crystal & space group & case & functional & remark & result \\
\hline
dehydrated amorphous SiO2 with strained, exposed Si and a free OH density of 1.4 nm⁻² & - & band of the bend of OH bonded to Si (mixed with the motion of the slab's own bonds; the higher in wavenumber of 2 such; one mode per cell), 1.5 nm² cell & rev-vdW-DF2 & not checked against measurements; one small patch, and a learned potential made the glass & out-of-plane IR intensity per cell 97 km/mol \\
diamond (carbon) & - & Ni on a lattice site, charge +1, spin 1/2, about C2v symmetry, nucleus: Ni with 4 C at 1.75 to 1.78 Å, part of the defect and with the most spin & DFT-HSE06 & not checked against measurements & nickel-61 quadrupolar coupling constant CQ -62.1 MHz; η_EFG 0.40 \\
elementary step Al(CH3)2Cl* → Al(CH3)2* + Cl* on the Al/Cu-terminated η2-CuAl(001) surface, with cell axes ordered b < c < a & - & - & optB88-vdW//rev-vdW-DF2 & the same calculation in rev-vdW-DF2 missed its lab check & Ea from the adsorbed reactant 0.44 eV; transition-state energy referenced to the vapor-phase reactant -1.21 eV \\
gas-phase proton-transfer reaction Mo(CH3O)Cl4 + CH3OH → Mo(CH3O)2Cl3 + HCl & - & - & PW6B95-D3(BJ)//ωB97X-D3(BJ) & the same calculation in ωB97M-V missed its lab check on transition metals' reaction enthalpies & ΔHr(T = 298 K) -22.4 kJ/mol \\
gas-phase electron-impact dissociation of the THF adduct WF6(THF) into the ion pair WF5(THF)⁺/F⁻ & - & thf: tetrahydrofuran & ωB97M-V//ωB97X-D3(BJ) & not checked against measurements & thermodynamic energy threshold E_thr at 0 K 8.12 eV \\
a shorted capacitor of polar (Pca21) Hf0.5Zr0.5O2 (001) between O-ended IrO2(100) electrodes & - & 8 cation planes thick, ordered alloy, rutile IrO2 strained to fit the film, abrupt single-domain model, polarization counted from cubic fluorite, with 1/2 O removed and 1/2 F added for each outermost cation at its top interface, polarized toward the top interface, planes counted from the interface that the polarization points away from & r2SCAN+rVV10 & not checked against measurements; an electrode reconstructed; the film became distorted at an interface & average cation Bader charge in cation layer 1 2.65 e; average cation Bader charge in cation layer 2 2.67 e; average cation Bader charge in cation layer 3 2.67 e; average cation Bader charge in cation layer 4 2.67 e; average cation Bader charge in cation layer 5 2.67 e; average cation Bader charge in cation layer 6 2.67 e \\
copper dialuminide & I4/mcm, no. 140 & C16 structure, in tension along [110], other stresses relaxed & DFT-r2SCAN & not checked against measurements; the structure may change to another form before the highest stress; the functionals may not fail in the same way; in r2SCAN an instability sets in before the peak & ε_eng at peak tensile stress 25 % \\
rutile titania & P4_2/mnm, no. 136 & Mg–H defect pair (Mg_Ti–H_i), charge 0, spin 1/2, about C1 symmetry & PBEsol on HSE06 geometries & this charge is never the stable one & N↑ − N↓ summed over all H atoms 0.00 electrons; N↑ − N↓ summed over all Mg atoms 0.00 electrons; N↑ − N↓ summed over all O atoms 1.09 electrons; N↑ − N↓ summed over all Ti atoms -0.09 electrons \\
monoclinic ZrO2 & P21/c & W on Zr's site, charge 0, spin 1, about C1 symmetry, nucleus: Zr with 7 O at 2.05 to 2.28 Å, 3.44 Å from the atom with the most spin & DFT-HSE06 & hardly checked against measurements for such a metal; the isotropic part lacks core polarization & ⁹¹Zr anisotropic hyperfine coupling constant b (A∥ = a + 2b) -0.37 MHz \\
zinc-blende GaAs & F-43m & Si on Ga's site next to a vacancy of Ga, charge -1, spin 1/2, about C1 symmetry, nucleus: Ga with 4 As at 2.46 to 2.49 Å, 5.87 Å from the atom with the most spin & DD-PBE0 on HSE06 geometries & - & spin-up minus spin-down electron count in the atom's Voronoi cell 0.026 electrons \\
wurtzite GaN with Li on 4.17% of the cation sites and Si on 8.33% of the cation sites & - & stress-free, one quasi-random Ga42Si4Li2N48 cell, lowest unconstrained path found for polarization reversal in 48 formula units & DFT-PBEsol & not checked against measurements & polarization switching barrier 103.1 meV per formula unit \\
amorphous In-Ga-Zn oxide (In:Ga:Zn = 10:1:1) & - & In atom (bonded to 5 O; to 6 O without the defect; 2.39 Å from the defect) at an O vacancy (charge +2; the missing O was bonded to 2 In and 1 Zn; nearest metals In at 2.4 Å, Zn at 2.5 Å, In at 2.6 Å, In at 3.3 Å and In at 3.6 Å) & HSE06 on r2SCAN geometries & such values missed their lab check, which had only other elements; a learned potential made the glass; the structure isn't a minimum in HSE06; includes a lasting rearrangement of the glass & ¹¹⁵In quadrupolar coupling constant C_Q 203 MHz \\
otherwise clean 2×2 reconstruction of the InP(111)A face & - & reaction H2(g) + Cl* → H* + HCl(g) (exchange with a surface group; the molecule's H atom bonds to the surface group's Cl atom, and the rest of the molecule stays on the surface) at a surface In atom, a neighbouring P bears H, 1.80 nm² cell & RPBE//r2SCAN+rVV10 & not checked against measurements; the products lie above the transition state; the saddle covers only part of the step & ΔE‡ (from the start of the path) 0.44 eV; transition-state energy relative to the separated reactants 0.46 eV; maximum uphill energy along the full pathway through desorption, from any state to any later one 1.15 eV \\
gaseous Sc(OH)(OiPr)2 & - & name: hydroxodiisopropoxoscandium & ωB97X-D3(BJ) & - & length of the shortest bond between central Sc and ligand O 1.872 Å; max. central atom-ligand distance d(Sc-O) 1.888 Å; smallest O–Sc–O valence angle 118 degrees; largest ∠O–Sc–O 121 degrees \\
amorphous InGaZnO4 of low density (4.75 g/cm³) & - & O atom (neighbours Zn at 1.83 Å (which has 3 O), Ga at 1.85 Å (4 O), Ga at 2.15 Å (5 O)), defect-free, quenched sample 8, 1 eV broadening, energy scale calibrated to ZnO's measured peak & r2SCAN with a full core hole & not checked against measurements; a learned potential made the glass & σ_peak (O K-edge absorption, 1st of 4 peaks) 1.04 Mb; O K-edge absorption cross section at the 2nd of 4 peaks 0.68 Mb; oxygen K-edge X-ray absorption cross section at peak 3 of 4 0.72 Mb; σ_peak (O K-edge, peak 4 of 4) 0.48 Mb \\
monoclinic HfO2 & P21/c & Pb on Hf's site, charge +1, spin 1/2, about C1 symmetry, nucleus: O with 2 Hf at 2.05 to 2.16 Å and 1 Pb at 2.10 Å, 2.85 Å from the atom with the most spin & DFT-HSE06 & - & ¹⁷O HFC principal value Aii (lowest in magnitude) 0.90 MHz; intermediate-magnitude principal value of the ¹⁷O hyperfine tensor 1.36 MHz; ¹⁷O A-tensor eigenvalue of largest magnitude -11.8 MHz; core-polarization contribution to the ¹⁷O isotropic hyperfine coupling constant 3.27 MHz \\
atomic aluminum adsorbed on molybdenum (110) with aluminum preadsorbed at 14.3 atoms/nm² & - & 1.12 nm² cell & optB88-vdW//rev-vdW-DF2 & the same calculation in rev-vdW-DF2 missed its lab check on clean surfaces & formation energy, Al(s) reference -0.06 eV; adsorption energy penalty vs. the clean surface (positive = weaker binding) 0.54 eV \\
HZO & Cmmm, no. 65 & Cu substituting for Hf & r2SCAN with HSE06 band edges & such peaks were too low in GaN; this method missed its lab check on levels & free-to-bound emission peak (radiative electron capture, initial q = -1) 2.56 eV \\
a-InGaO (In:Ga = 3:1) & - & In atom (bonded to 5 O at 2.03 to 2.23 Å), defect-free, quenched sample 5 & HSE06 on r2SCAN geometries & such values missed their lab check, which had only other elements; a learned potential made the glass; the sign means little, as η is near 1 & ¹¹⁵In quadrupolar coupling constant C_Q -265 MHz \\
CdTe & F-43m & in biaxial tension in (100), equal strains in the plane, free along its normal & DFT-r2SCAN & - & lowest phonon frequency at 16% biaxial strain (small-supercell wavevectors, translational modes excluded, negative if imaginary) 0.74 THz \\
amorphous-phase Ga2O3 & - & Ga atom (bonded to 4 O at 1.80 to 1.87 Å), defect-free, quenched sample 7 & DFT-r2SCAN & such values missed their lab check; a learned potential made the glass & ⁷¹Ga quadrupole coupling constant (C_Q) 15.2 MHz; quadrupolar asymmetry 0.85 \\
clean Ge(111)-2×2 with adatoms & - & reaction SiH2Br2(g) → SiH2Br* + Br* (dissociative adsorption; SiH2Br goes to the Ge rest atom and Br to the Ge adatom) at an adatom and the nearest rest atom (bare Ge and bare Ge), 1.66 nm² cell & transition-state theory on rev-vdW-DF2//r2SCAN+rVV10 & r2SCAN+rVV10 missed its lab check on barriers & log10 of the reaction rate per free site in s⁻¹ from the gas at 1 Torr and 300 °C 0.8; log10 of the reaction rate per free site in s⁻¹ from the gas at 1 Torr and 400 °C 0.8; log10 of the reaction rate per free site in s⁻¹ from the gas at 1 Torr and 500 °C 0.8; base-10 logarithm of the rate constant (s⁻¹) at 300 °C, with the adsorbed state as the initial state 9.1; base-10 logarithm of the rate constant (s⁻¹) at 400 °C, with the adsorbed state as the initial state 9.5; base-10 logarithm of the rate constant (s⁻¹) at 500 °C, with the adsorbed state as the initial state 9.8 \\
reaction Si2Cl6* → SiCl2SiCl3* + Cl* on Si-terminated tetragonal MoSi2(112) precovered with 3.0 (Cp) per nm² & - & 1.65 nm² cell & RPBE//rev-vdW-DF2 & the layer rearranges into a higher form than its reference, and a lower one may exist; the search may have missed a lower arrangement of the layer; the reactant is unbound in this method, so this means little & Ea from the adsorbed reactant 1.58 eV \\
a-InZnO (In:Zn = 2:1) & - & In atom (with a share of the trapped electrons; neighbours O at 2.12, 2.15, 2.28 and 2.56 Å; nearest metal In at 2.97 Å; 4.5 Å from the defect) at interstitial H (charge -1; as a hydroxyl; nearest metals Zn at 2.5 Å, Zn at 2.6 Å, In at 2.7 Å, In at 2.8 Å and In at 2.9 Å) & DFT-r2SCAN & such values missed their lab check, which had only other elements; a learned potential made the glass; metals trap two of the electrons, and in HSE06 such forms are almost never as stable as charge +1; includes a lasting rearrangement of the glass & ¹¹⁵In quadrupolar coupling constant C_Q 192 MHz; quadrupolar asymmetry 0.25 \\